Calculated properties

- C2 In2 Mo1 Zr3 [P3m1]: r2SCAN meta-GGA density of states within about 0.2 eV of the Fermi level 0.357 states/eV per atom
- Ga4 S3 Te1 [P3m1]: PET-MAD-S 1.6+D3(BJ) (machine-learned potential) bulk modulus 35 GPa